{"formula": "unsupported 2-cation-layer Hf0.5Zr0.5O2 (001) slab cleaved from the tetragonal P42/nmc phase", "case": "(a, b, c) = (3.6, 3.6, 5.2) Å for indexing, Hf/Zr/Hf/Zr plane sequence, bare slab, symmetry-restricted", "xc": "one-shot HSE06 on r2SCAN+rVV10 orbitals and geometries", "remark": "not checked against measurements; keeps its phase only while its symmetry is held", "surface energy (mean of both faces) [J/m²]": 1.18, "energy relative to the bulk monoclinic (P21/c) phase [meV per cation]": 1069.0}
{"formula": "gas-phase conversion of RhCl3 to Rh(HCOO)Cl2 via protonolysis by HCOOH with release of HCl", "xc": "transition-state theory with Eckart tunneling on PBE0-D3(BJ)//ωB97X-D3(BJ)", "remark": "the same calculation in ωB97M-V missed its lab check on rates; a ground state's spin is unsure; needs a change of spin, so may be far slower; overstated, as the saddle lies below the reactants", "log10 of the rate constant in cm³ molecule⁻¹ s⁻¹ (100 °C, singlet path, high-pressure limit)": -12.7, "log10 of the rate constant in cm³ molecule⁻¹ s⁻¹ (200 °C, singlet path, high-pressure limit)": -13.1, "log10 of the rate constant in cm³ molecule⁻¹ s⁻¹ (300 °C, singlet path, high-pressure limit)": -13.3, "log10 of the rate constant in cm³ molecule⁻¹ s⁻¹ (400 °C, singlet path, high-pressure limit)": -13.4}
{"formula": "Al–ligand bond cleavage on Al-terminated Al3Ti(110) (Al(CH3CH(CH2)CH3)F* → AlF* + CH3CH(CH2)CH3*)", "xc": "r2SCAN+rVV10//rev-vdW-DF2", "remark": "the same calculation in rev-vdW-DF2 missed its lab check; the top lies below the separated reactants or products", "activation barrier from the adsorbed reactant [eV]": 0.50}
{"formula": "amorphous SiBCN with 8 at.% H (Si28B24N54C8H10 model)", "case": "reaction Si-N + H2 → Si-H + H-N of one molecule with one Si-N bond, one representative scissile bond (1.77 Å), attacked Si centre bound to 4 N, leaving-group N bound to 1 B and 2 Si at 110° and 130° to the scissile bond", "xc": "PBE0-D3(BJ) on r2SCAN+rVV10 geometries", "remark": "the glass is a bond-switching model; this glass's gap and easiest reactions may be those of defects", "calculated gap of the cell at Γ (before the molecule comes) [eV]": 4.09, "calculated gap of the cell at Γ (with the molecule beside it, before it reacts) [eV]": 4.11}